Task: estimate the r²SCAN+D3(BJ) result for 2H-NbS₂ (+1% [112̄0] uniaxial strain).
Answer: mean strain normal to the load axis -0.243 %

Q: What does r2SCAN give for rhombohedral TiSiC₂ [R3m, no. 160] (+1% [0001] uniaxial strain)?
A: The mean strain normal to the load axis is -0.203 %.

Q: What does r2SCAN give for rhombohedral ZnCdSSe [R3m, no. 160] (-4.5% [0001] uniaxial strain)?
A: The mean strain normal to the load axis is 1.520 %.

Task: estimate the r2SCAN result for hexagonal Mg₃BN₃ (+3% [11̄00] uniaxial strain).
Answer: mean strain normal to the load axis -0.876 %

Task: estimate the r2SCAN result for tetragonal ZnRu₂V [P4/mmm, no. 123] (-1.5% [110] uniaxial strain).
Answer: mean strain normal to the load axis 0.519 %

Q: What does r2SCAN give for wurtzite InP [P63mc] (+0.75% uniaxial strain along [1-100])?
A: The mean strain normal to the load axis is -0.200 %.

Task: estimate the r2SCAN result for Ag2CdVTe4 [I-42m] (-1.5% uniaxial strain along [001]).
Answer: mean strain normal to the load axis 0.626 %

Q: What does HSE06 give for ScBiS3 [R3c] (-0.8% uniaxial strain along [1-100])?
A: The mean strain normal to the load axis is 0.278 %.

Task: estimate the r2SCAN result for wurtzite GaN (-1.2% [11̄00] uniaxial strain).
Answer: mean strain normal to the load axis 0.303 %

Q: What does r2SCAN give for 2H-Ge (+1% [11̄00] uniaxial strain)?
A: The mean strain normal to the load axis is -0.164 %.

Task: estimate the r2SCAN result for Al3AsSb2 [I-4m2] (-3% uniaxial strain along [001]).
Answer: mean strain normal to the load axis 1.003 %

Q: What does r2SCAN give for Sn2Ge3SiN8 [R3m] (-1.5% uniaxial strain along [0001])?
A: The mean strain normal to the load axis is 0.284 %.